Computed values

bare TiN(100) versus amorphous Si3N4 with 4.3 NH2 and 4.3 NH per nm², initial uptake of bis(cyclopentadienyl)ruthenium after the inhibitor bis(dimethylamino)dimethylsilane (100 Pa; a layer with a one-molecule gap in each cell wherever it stays), precursor at 10 Pa by transition-state theory on optB88-vdW//r²SCAN+rVV10 (no better than guessing on published processes) (remark: r2SCAN+rVV10 missed its lab check on sticking probabilities; first steps on ideal surfaces, not a film's selectivity; one patch of a glass that a learned potential made; the slab has a lower form; this approach missed its lab check on selectivity; uptake on TiN(100) is rough) -> log10 of the uptake rate on TiN(100) over that on Si3N4 (150 °C) 17.2, log10 of the uptake rate on TiN(100) over that on Si3N4 (250 °C) 14.1